DFT results

## SrCaAg (No. 107), (100) surface plane, thickness t = 5.7 Å
DFT (r2SCAN) results
surface energy: 0.66 J/m2

## TaReSi (No. 189), (10-10) surface plane, thickness t = 11.8 Å
DFT (r2SCAN) results
surface energy: 2.62 J/m2

## Pt<sub>2</sub>NiCuAl<sub>6</sub> (No. 8), (010) surface plane, thickness t = 4.1 Å
DFT (r2SCAN) results
surface energy: 1.57 J/m2

## Y<sub>8</sub>C<sub>4</sub>Bi (No. 12), (110) surface plane, thickness t = 10.4 Å
DFT (PBEsol) results
surface energy: 1.32 J/m2

## InTeS (No. 63), (010) surface plane, thickness t = 13.8 Å
mBEEF results
remark: doubtful: it includes the strain energy of another functional's geometry
surface energy: 0.54 J/m2

## SrPdZnSn<sub>2</sub> (No. 129), (100) surface plane, thickness t = 9.1 Å
rev-vdW-DF2 results
remark: doubtful: it includes the strain energy of another functional's geometry
surface energy: 0.88 J/m2

## TiRhAs (No. 216), (110) surface plane, thickness t = 10.3 Å
SCAN+rVV10 results
remark: doubtful: it includes the strain energy of another functional's geometry
surface energy: 2.11 J/m2

## Ba<sub>9</sub>In<sub>4</sub> (No. 87), (101) surface plane, thickness t = 16.2 Å
hybrid DFT (HSE06) results
remark: doubtful: it includes the strain energy of another functional's geometry
surface energy: 0.34 J/m2

## Ge6SiC (R3m), (11-20) surface, 7.6 Å film
hybrid DFT (HSE06) results
remark: doubtful: it includes the strain energy of another functional's geometry
surface energy: 0.85 J/m2

## TaNi<sub>4</sub>P<sub>2</sub> (No. 136), (001) surface plane, thickness t = 8.7 Å
r2SCAN+rVV10 results
remark: doubtful: it includes the strain energy of another functional's geometry
surface energy: 2.50 J/m2

## CuAl<sub>2</sub>Se<sub>4</sub> (No. 121), (101) surface plane, thickness t = 14.3 Å
hybrid DFT (HSE06) results
remark: doubtful: it includes the strain energy of another functional's geometry
surface energy: 0.59 J/m2

## YbNiAl (P-62m), (10-10) surface, 11.4 Å film
DFT (r2SCAN) results
remark: doubtful
surface energy: 1.40 J/m2

## MoRh (No. 123), (110) surface plane, thickness t = 5.8 Å
r2SCAN+SOC results
surface energy: 3.14 J/m2

## W<sub>2</sub>MoGe<sub>3</sub>Si<sub>3</sub> (No. 107), (110) surface plane, thickness t = 4.6 Å
PET-OMAD-S (machine-learned potential) results
surface energy: 1.93 J/m2

## Sc<sub>2</sub>Zn<sub>3</sub>Al (No. 194), (10-10) surface plane, thickness t = 13.6 Å
MS-B86bl results
remark: doubtful: it includes the strain energy of another functional's geometry
surface energy: 1.35 J/m2

## Ni<sub>5</sub>Ga<sub>4</sub>Al (No. 123), (110) surface plane, thickness t = 4.1 Å
SevenNet-0 (machine-learned potential) results
surface energy: 1.23 J/m2

## HfNi<sub>2</sub>Si<sub>2</sub> (No. 139), (100) surface plane, thickness t = 5.6 Å
SevenNet-l3i5 (machine-learned potential) results
surface energy: 1.76 J/m2

## In3Ga2PAs4 (Cm), (010) surface, 4.2 Å film
optPBE-vdW results
remark: doubtful: it includes the strain energy of another functional's geometry
surface energy: 0.51 J/m2

## Al2PSb (Pmc21), (110) surface, 10.6 Å film
PET-OMat-S (machine-learned potential) results
surface energy: 0.54 J/m2

## calcium tin oxide (No. 148), (10-11) surface plane, thickness t = 9.1 Å
DFT (PBEsol) results
surface energy: 1.34 J/m2

## AcScTeO<sub>6</sub> (No. 149), (11-20) surface plane, thickness t = 10.7 Å
HISS results
remark: doubtful: it includes the strain energy of another functional's geometry
surface energy: 1.35 J/m2

## Nb3WMo6 (P21/m), (010) surface, 6.7 Å film
PET-OMAD-S (machine-learned potential) results
surface energy: 2.93 J/m2

## TiTaW<sub>4</sub> (No. 65), (100) surface plane, thickness t = 8.9 Å
EAM (force field) results
surface energy: 2.17 J/m2

## PdPtGe (No. 129), (100) surface plane, thickness t = 5.7 Å
DFT (PBEsol) results
surface energy: 1.50 J/m2